compound  symmetry  system  method  remark  result
Ni3CuO  Pm-3m  -  r2SCAN meta-GGA  without LO-TO splitting  highest Γ-point phonon frequency 611 cm^-1
InGaCuPt  F-43m  -  RPA@r2SCAN  -  E_form -0.26 eV/atom
PtAl2Ti  P4/mmm  -  DFT (PBEsol)  -  D(E) averaged from about 0.2 eV below to about 0.2 eV above E_F 0.519 states/eV per atom; mean Fermi velocity ⟨v_F⟩ 4.659 10⁵ m/s
MgSn2O3  Pmn21  (001)-plane biaxial strain: -1%  r2SCANh  -  calculated E_g (direct) 2.170 eV; median of the optical transition energies 4.905 eV
WTiO4  C2/m  -  SevenNet-0 (machine-learned potential)  -  V/N 13.6 A^3/atom
Ag2TeBr6  R-3  -  rev-vdW-DF2  doubtful  hole eff. mass (directional harmonic avg.) 1.049 mₑ
NbHf2AlO8  I-4m2  (001)-plane biaxial strain: -2.4%  HSE06 hybrid DFT  -  a-axis lattice constant 6.541 Å; lattice parameter c 6.492 Å; density 7.233 g/cm³; nearest-neighbor distance averaged over all atoms 1.823 Å; shortest O–neighbor distance in the first coordination shell 1.753 Å; distance from oxygen to the furthest atom in its first coordination sphere 1.805 Å
SnSb2Te4  R-3m  under uniaxial strain of -0.75% in the [1-100] direction  HSE06 hybrid DFT  -  calculated E_g 0.50 eV